| formula | symmetry | system | functional | remark | result | measured |
|---|---|---|---|---|---|---|
| tetragonal Sc4FeAl3 | P4/mmm, #123 | - | DFT (r2SCAN) | - | mean density of states in a window of roughly ±0.2 eV centred on EF 0.305 states/eV per atom | - |
| rock-salt CdO | - | neutral V_Cd defect, 32-atom cell, O-rich growth conditions | DFT-PBEsol | - | defect formation enthalpy ΔHf 1.72 eV | - |
| hexagonal MoTaS4 | P-6m2, #187 | P_S defect (next to 3 Mo), substituted fraction x = 1/16 | rev-vdW-DF2 | - | mean density of states in a window of roughly ±0.4 eV centred on EF 0.485 states/eV per atom | - |
| CuTaNbSb3 | I212121 | - | DFT-PBEsol | - | mean density of states in a window of roughly ±0.4 eV centred on EF 0.546 states/eV per atom; E_mix (ref. CuNb2Sb3 and CuTa2Sb3, both P-4m2) -1.226 meV/atom | - |
| tetragonal Ti8Sn | I4/mmm, #139 | neutral C_i defect, 27-atom cell, Sn-rich growth conditions | DFT-PBEsol | - | defect formation enthalpy ΔHf -1.84 eV | - |
| inverse perovskite Ba3PbO | Pm-3m | - | SevenNet-0 (machine-learned potential) | - | VRH shear modulus G 15.87 GPa; Hill-averaged Young's modulus 42.52 GPa; c11 62.37 GPa; c12 35.20 GPa; c44 17.59 GPa; ν_VRH 0.340 | - |
| tetragonal FeRh2Sn | I4/mmm, #139 | (100) facet, film 6.1 angstroms in thickness | HSE03 | - | work function φ 4.34 eV | - |
| orthorhombic Ti5Sb | Cmmm, #65 | (010) facet, film 13.0 angstroms in thickness | SCAN+rVV10 | doubtful: it includes the strain energy of another functional's geometry | surface energy 2.42 J/m^2 | - |
| monoclinic Mg2B | C2/m, #12 | - | HSE12s | - | mean density of states in a window of roughly ±0.2 eV centred on EF 0.276 states/eV per atom | - |
| trigonal TaSi2 | P3_212, #153 | Be_Si defect, substituted fraction x = 1/18 | DFT (r2SCAN) | - | substitution energy E_sub 0.44 eV | - |
| Hf3ZrS5Te3 | Pm | - | r2SCAN+D3(BJ) | - | computed occupied-unoccupied gap 0.000 eV | - |
| Nb3VO10 | P1 | - | DFT (r2SCAN) | - | V/N 11.6 A^3/atom | - |
| tetragonal Cs2AlF5 | P4/mmm, #123 | - | hybrid DFT (HSE06) | - | computed largest energy gap near the Fermi level 7.715 eV; computed occupied-unoccupied gap 7.715 eV | - |
| rock-salt NbC | Fm-3m, #225 | Cr_Nb defect, substituted fraction x = 1/16 | r2SCAN+rVV10 | doubtful | substitution energy E_sub 1.91 eV | - |
| Ba2CoN2 | - | (001)-oriented slab, about 13 Å thick, orientation given in the ordered crystal's axes, with phosphorus in place of the outermost nitrogen | DFT-PBEsol | - | mean density of states in a window of roughly ±0.2 eV centred on EF 0.779 states/eV per atom; spin polarisation near the Fermi level -7.81 %; largest single-site spin moment (m_max) 1.355 μ_B | - |
| tetragonal Ba2SrCa | P4mm, #99 | - | PET-OMat-S (machine-learned potential) | - | c44 10.36 GPa; ν_VRH 0.293 | - |
| CrB-type VB | - | (100) facet, film 6.0 angstroms in thickness | DFT (r2SCAN) | - | surface energy 4.63 J/m^2 | - |
| hexagonal GdPdSb | P6_3mc, #186 | (10-10) facet, film 11.8 angstroms in thickness | DFT (r2SCAN) | - | surface energy 1.24 J/m^2 | - |
| orthorhombic Eu2OI2 | Ibam, #72 | N_O defect, substituted fraction x = 1/6 | SOGGA | - | net magnetic moment of the simulation cell (spin only) 83 μ_B; largest single-site spin moment (m_max) 6.607 μ_B | - |
| Mg2SiO4 | Fd-3m | Re substituting for Mg, 1 in 8 | DFT-PBEsol | - | computed largest energy gap near the Fermi level 2.514 eV; computed occupied-unoccupied gap 0.000 eV | undoped Mg2SiO4 (forsterite, Pnma): band gap 8.8 eV (298 K, approximate value) |
| Pt2NiGa | P4/mmm | Al substituting for Ga, 1 in 8 | PBEsol+DMFT | - | maximum PM-phase persistent d-shell moment 0.326 μ_B; maximum instantaneous local moment of a d shell 1.043 μ_B | - |
| rhombohedral Ti2In2N | R-3m, #166 | - | BEEF-vdW | - | mean density of states in a window of roughly ±0.4 eV centred on EF 0.558 states/eV per atom | - |
| monoclinic Pb2CdSnSe4 | P2/m, #10 | neutral Sn_Cd defect, 32-atom host supercell | DFT-PBEsol | - | computed occupied-unoccupied gap 0.000 eV | - |
| tetragonal NaGaGeO4 | I-4, #82 | S_O defect, substituted fraction x = 1/20 | RS-DDH | - | computed largest energy gap near the Fermi level 6.058 eV; computed occupied-unoccupied gap 6.058 eV | - |